Calculated properties

Crystal; Symmetry; Case; Theory; Remark; Result
m-HfO₂(1̄11) chlorinated to 9.2 Cl per nm²; -; ligand transfer Cl* + CH3COOH → CH3COO* + HCl, which hands CH3COO to a top Hf atom (originally bonded to 4 O and 3 Cl), 1.31 nm² surface cell; transition-state theory on RPBE//r2SCAN+rVV10; "r2SCAN+rVV10 missed its lab check on barriers; includes the strain of a crowded layer"; "lg(r/s⁻¹) per free surface site at 150 °C, starting from the gas at a pressure of 1 Torr -13.7; lg(r/s⁻¹) per free surface site at 250 °C, starting from the gas at a pressure of 1 Torr -11.1; lg(r/s⁻¹) per free surface site at 350 °C, starting from the gas at a pressure of 1 Torr -9.3"
the aqueous cleavage of the Si-O bond of Si(OH)3-OSi(OH)3 (a cluster model of SiO2) by water (helped by F⁻); -; 3 further explicit waters, etchant at 1 mol/L, associative path; r2SCAN-D4/SMD//B3LYP-D4; this method missed its lab check; "relative Gibbs energy of the pre-reactive complex (25 °C, separated reactants as zero) -20.5 kJ/mol; free energy of the adduct intermediate relative to the isolated reactants at 25 °C 43.0 kJ/mol; Gibbs free energy of TS2 (Si–O bond cleavage with H transfer) relative to the separated reactants at 25 °C 45.9 kJ/mol; relative Gibbs energy of the post-reaction complex (25 °C, separated reactants as zero) -16.4 kJ/mol"
B on the Al site at the 180° domain boundary on the (101̄0) plane in wurtzite AlN; -; IDB*-type inversion domain wall (zigzag), defect in the 0 charge state, areal defect density 1/93 Å⁻², flat-wall migration; LDA on r2SCAN+rVV10 geometries; not checked against measurements; "activation energy for the domain wall to step through the defect (easier direction) 2.765 eV; activation energy of the single wall step that crosses the defect, taken in the harder direction 2.803 eV; overall DW propagation barrier across the defect site (easier direction) 3.113 eV; ΔE_barrier for the DW to pass the defect, overall, harder direction 3.114 eV; Eb of the pristine domain wall (same wall area) 2.976 eV"
low-density amorphous structure of InGaZnO₄ at 5.24 grams per cubic centimetre; -; "Zn atom (bonded to 4 O; 3.73 Å from the defect) at an O vacancy (charge 0; the missing O was bonded to 1 In, 1 Ga and 2 Zn; nearest metals Ga at 1.5 Å, In at 1.9 Å, Zn at 2.4 Å, Zn at 2.5 Å and Zn at 3.6 Å)"; HSE06 on r2SCAN geometries; "such values missed their lab check; a learned potential made the glass"; ⁶⁷Zn C_Q -25.4 MHz
clean (001) face of TiSi₂ in the C54 structure; -; "surface Ti atom (bonded to 8 Si, and to N of the adsorbate; level with the adsorbate-free surface's top heavy atom; one of 2 alike) beside intact adsorbed benzotriazole, adsorbed at an areal density of 0.64/nm²"; PBEsol ΔSCF on r2SCAN+rVV10 geometries; "its lab check passed, but had no case like this; the thin slab distorts; the surface is metastable, as it has a lower form"; Ti 2p3/2 relative binding energy (substrate line set to zero) 0.55 eV
the product complex of the gas-phase silylation Pt(acac)2 + Si2H6 → Pt(SiH3)(acac) + SiH3OC(CH3)(CHC(CH3)(O)); -; "singlet; acac: acetylacetonate"; ωB97X-D3(BJ); -; "length of the Pt–O bond that is cleaved in the reaction 2.26 Å; Pt-O MBO (bond broken on reaction) 0.17; Si–Si distance (breaking bond) 3.42 Å; Mayer bond index of the scissile Si–Si bond 0.04; d(Pt–Si) for the bond formed by the reaction 2.29 Å; bond order (Mayer) of the Pt–Si bond formed on going from reactants to products 1.05"
gas-phase reaction V(NCO)4 → V(NCO)3 + NCO; -; -; a collision-limit estimate on r2SCAN-D4//PBE0-D3(BJ); not checked against measurements; "log₁₀ of the upper-bound high-pressure-limit rate coefficient in s⁻¹ at 200 °C -20.7; log₁₀ of the upper-bound high-pressure-limit rate coefficient in s⁻¹ at 300 °C -13.9; log₁₀ of the upper-bound high-pressure-limit rate coefficient in s⁻¹ at 400 °C -9.1"
clean TiN(100); -; "reaction [C6H5N]H* + Ru(EtCp)(dmpd) → [C6H5N]Ru(EtCp)* + Hdmpd (Ru(EtCp)(dmpd) = (2,4-dimethylpentadienyl)(ethylcyclopentadienyl)ruthenium) at a full inhibitor layer of aniline (bound by aniline → C6H6N* + ½ H2; 4.5 per nm²), 1.78 nm² supercell"; r2SCAN+rVV10; "not checked against measurements; from a constrained structure, not a true saddle"; apparent activation energy relative to the separated reactants 6.63 eV
wurtzite AlN with 50% Y on the cation sublattice; -; zero stress, one Al₂₄Y₂₄N₄₈ special quasirandom structure (SQS), single-domain; r2SCAN+rVV10; -; "piezoelectric tensor component e33 at fixed internal coordinates -0.44 C/m2; e33^int 3.08 C/m2; clamped-ion C33 313 GPa"
surface reaction SiH₂* → SiH* + H* on the Si-terminated MnP-type RhSi(011) surface (axes b < a < c); -; -; optB88-vdW//rev-vdW-DF2; "the same calculation in rev-vdW-DF2 missed its lab check; the saddle has no imaginary mode on a rigid slab"; energy barrier for the surface reaction from the adsorbed initial state 0.52 eV
Ti₂N (dititanium nitride); P4₂/mnm; vacancy-mediated manganese diffusion, on the Ti sublattice, in a pair with one Ti vacancy; RPBE on r2SCAN geometries; not checked against measurements; solute–vacancy binding energy (positive = attractive) 0.28 eV
Si(001)-(2×1):H surface (termination intact outside the sites involved); -; band of the umbrella of SiH3 bonded to Si (one mode per cell) at the reacting site after the step Si2H6(g) → Si2H5* + H* (at the two atoms of one dimer (bare Si and bare Si)), cell area 2.4 nm²; PBEsol; the product may have lower forms; harmonic frequency ω 812 cm^-1
α-cristobalite SiO₂(101) surface with 4.9 single silanol groups per nm²; -; "band of the O-H stretch of OH bonded to Hf (the 2nd highest in wavenumber of 3 such; one mode per cell) at the reacting site before the step Hf-O-H* + HfCl4 → Hf-O-HfCl3* + HCl (earlier: HfCl4 binds at O-H and loses Cl as HCl, then H2O replaces the grafted group's Cl with OH, releasing HCl (three times)), cell area 1.6 nm²"; PBEsol; -; mean bond length ⟨r⟩ of the stretching bonds 0.969 Å
aqueous [Cu(C6H5O)(H2O)5]⁺; -; "octahedral, doublet, ligand bound by 1 phenolic O; ligand, in any protonation state: phenolate"; B3LYP-D4/C-PCM with no outer waters; -; "internuclear distance between the most positively charged H and the O bonded to it 0.972 Å; zero-point energy 563.5 kJ/mol; coordination number of the Cu center 6"
isolated Ni atom on free-standing monolayer 1H-MoS₂ stretched biaxially by 6%, with two closest-spaced S vacancies on opposite faces; -; -; HSE06+rVV10 on r2SCAN+rVV10 geometries; the same calculation in r2SCAN+rVV10 missed its lab check; "depth of the deepest binding site below the free-atom energy (positive if bound) 4.50 eV; ΔE_min (ref. adatom on pristine sheet) -1.91 eV"
Ru(Me-amd)2 adsorbed on Ru(10-15); -; Me-amd: N,N'-dimethylacetamidinate; RPBE//rev-vdW-DF2; the same calculation in rev-vdW-DF2 missed its lab check; formation energy w.r.t. Ru(s) + CH₄(g) + NH₃(g) + H₂(g) 9.38 eV
removal of CHF from gaseous CHF₂CHF to leave CHF₂; -; parent molecule: 1,2,2-trifluoroethyl radical; B2GP-PLYP-D3(BJ)//ωB97X-D3(BJ); not checked against measurements; bond dissociation energy at 0 K 3.78 eV
a (111) superlattice of rock-salt SrO and BaO; -; 1 and 1 cation planes in turn, stress-free, space group R-3m, pseudocubic axes a ≤ b ≤ c, single domain at 0 K and fixed strain; r2SCAN+rVV10 with PBEsol's Born charges and ε∞; not checked against measurements; "dielectric constant perpendicular to the layers from a finite difference between ±1 MV/cm 27.0; electric-field-induced polarisation along the stacking direction at 1 MV/cm 2.30 μC/cm2; energy storage density (ESD) for a cross-plane field of 1 MV/cm 1.15 J/cm³"
reaction Ir(hfac)(CO)* → Ir(hfac)* + CO* on Ir(111); -; hfac: hexafluoroacetylacetonate; optB88-vdW//rev-vdW-DF2; the same calculation in rev-vdW-DF2 missed its lab check; energy barrier for the surface reaction from the adsorbed initial state 0.43 eV
4H-SiC; P63mc; B on Si's site next to F on C's site, 4H polytype, charge 0, on the C site with 4 Si at 1.89 Å and the Si site with 4 C at 1.89 to 1.90 Å; r²SCAN; such values missed their lab check; "initial-state C 1s core-level binding-energy shift relative to the perfect crystal, averaged over 2 atoms 1.9 Å from the defect center 0.08 eV; initial-state C 1s core-level shift ΔEB with respect to the perfect crystal for the atom at 2.3 Å from the defect centre 0.24 eV; initial-state C 1s core-level binding-energy shift relative to the perfect crystal, averaged over 2 atoms 3.1 Å from the defect center -0.08 eV; initial-state C 1s core-level binding-energy shift relative to the perfect crystal, averaged over 2 atoms 3.2 Å from the defect center 0.32 eV; initial-state C 1s core-level shift ΔEB with respect to the perfect crystal for the atom at 4.0 Å from the defect centre 0.30 eV; initial-state C 1s core-level shift ΔEB with respect to the perfect crystal for the atom at 5.3 Å from the defect centre 0.14 eV"
gas-phase fragmentation of the rearranged MoF₅(SH)⁺ cation to MoF₄(SH)⁺ and atomic fluorine; -; -; ωB97M-V//ωB97X-D3(BJ); not checked against measurements; 0 K dissociation energy 2.94 eV
reactant complex of the gas-phase ligand exchange Rh(cod)Cp + AlCl3 → Rh(cod)Cl + AlCpCl2; -; "singlet; cod: 1,5-cyclooctadiene"; r2SCAN-D4//ωB97X-D3(BJ); not checked against measurements; relative enthalpy at 298 K (vs. separated reactants) -84.5 kJ/mol
gas-phase protolysis Al(CH3CH(CH3)O)(CH3)2 + HCOOH → Al(CH3CH(CH3)O)(HCOO)(CH3) + CH4; -; -; ωB97X-D3(BJ); -; "length of the newly formed Al–O bond in the first product 1.93 Å; Mayer bond order (MBO) of the newly formed Al–O bond in the first product 1.20; Al Hirshfeld charge (first product) 0.59 e; new H–C bond length in the second product 1.10 Å; MBO of the newly formed H–C bond in product 2 1.00"
oxygen vacancy in amorphous mixed In–Zn oxide, metal ratio In:Zn = 1:3; -; 153-atom model no. 6; DD-PBE0 + transition-state theory with r2SCAN prefactors; "a learned potential made the glass; not checked against measurements; corrected for the glass's own relaxation"; "log₁₀ Dq (cm² s⁻¹), q = +2, at 100 °C -19.3; log₁₀ Dq (cm² s⁻¹), q = +2, at 200 °C -15.1; log₁₀ Dq (cm² s⁻¹), q = +2, at 300 °C -12.5; log₁₀ Dq (cm² s⁻¹), q = +2, at 400 °C -10.8"
layered Sr-doped Pca2₁ ZrO₂, Sr on 6.25% of cation sites filling adjacent cation planes ⊥ b in turn, with compensating vacancies on 3.12% of O sites; -; fully relaxed Zr₃₀Sr₂O₆₂ supercell; LDA; not checked against measurements; "a 5.230 Å; lattice constant b 5.022 Å; unit-cell parameter c 5.078 Å"
layered hexagonal (held flat) Al0.75Sc0.25N with In on 2.08% of the cation sites; -; stress-free, one quasi-random Al35Sc12InN48 cell; r2SCAN+rVV10; -; "volume per cation site 21.39 Å^3; axial ratio 1.254"
tetragonal BTO; P4mm; interstitial copper; G0W0 from r2SCAN + r2SCAN relaxation energies; "the perfect host is probably unstable at 0 K; a lower state may be missing; less sure for a partly filled d or f shell; the host's gap is unsure; a doubtful quasiparticle; not converged with the cell's size; not checked against measurements"; (2+/+) defect level above the top of the valence band 2.57 eV
zinc-blende SiGe; -; vacancy–boron complex (V_Si–B_Ge), chemically ordered alloy, most stable configuration at every charge state; r²SCAN; "the spin is unsure; not checked against measurements"; "acceptor ionization energy (0/-) 0.26 eV; pressure coefficient of the (0/-1) transition level relative to the valence band maximum -5 meV/GPa; pressure coefficient of EC − ε(0/-1) -13 meV/GPa"
gas-phase reaction Ge(acnac)2 → Ge(acnac) + acnac; -; acnac: 4-methylamino-3-penten-2-onato; PBE0-D3(BJ); -; "initial-state Ge-N bond length for the ligand that is lost 2.217 Å; initial-state Ge-O bond length for the ligand that is lost 1.931 Å; overall Wiberg-Mayer bond order between the leaving ligand and the rest of the complex 0.98; q_Bader(leaving ligand) in the reactant -0.66 e; non-ZPE-corrected dissociation energy to fragments in their unrelaxed geometries 383 kJ/mol"
Cl–Ba pair (neutral atoms, isolated); -; ΔE = E_pair − ΣE_atom, lowest electronic state identified; scalar-relativistic LDA; not checked against measurements; "interaction energy at a separation of 2 Å -1.218 eV; interaction energy at a separation of 2.2 Å -3.826 eV"
amorphous oxide of In and Zn in the atomic ratio 1:5; -; Zn atom (bonded to 4 O at 1.91 to 1.98 Å) (the higher in coupling of 2 such), pristine structure from quench run 2; r²SCAN; "such values missed their lab check; a learned potential made the glass"; "⁶⁷Zn C_Q 26.0 MHz; ηQ 0.71"
amorphous oxide of In and Ga in the atomic ratio 1:1; -; "O atom (bonded to 2 In and 1 Ga; 3.28 Å from the defect) at an O vacancy holding one H (charge -1; as H on metal; the missing O was bonded to 2 In and 1 Ga; nearest metals In at 1.8 Å, In at 2.1 Å, Ga at 2.1 Å, In at 3.7 Å and Ga at 3.7 Å)"; r²SCAN; "not checked against measurements; a learned potential made the glass; metals trap two of the electrons, and in HSE06 such forms are almost never as stable as charge +1; without the cell's charged background, about 0.2 eV higher per unit of positive charge; with the core hole its sign may differ"; "ΔEB(O 1s, initial state) with respect to the pristine-film O average -0.20 eV; initial-state O 1s core-level shift (CLS) from the same atom's binding energy in the pristine structure 0.42 eV"